First-principles data

crystal, symmetry, method, volume [Å3/atom]
BeSi3As2, I-4m2, r2SCAN meta-GGA, 19
ZnBiSb, P41212, r2SCAN meta-GGA, 33
Nb2ON2F, C2/m, r2SCAN meta-GGA, 14
Cs4Zn2PbSn, Pmmn, HSE06 hybrid DFT, 46